Simulation summary

Q: What does PET-OMAD-S (machine-learned potential) give for monoclinic H4 Hf1 Se2 Zr1 in Pm?
A: The energy of mixing ΔE<sub>mix</sub> (reference states: HfSeH<sub>2</sub> and ZrSeH<sub>2</sub>, both in space group R3m) is 0.049 meV atom⁻¹.